DD-RSH-CAM run on orthorhombic InOCl (Pmmn) finished: calculated band gap = 5.66 eV
r2SCAN0 run on tetragonal Ba₂ScAuO₄ (P4/mmm) finished: calculated band gap = 3.97 eV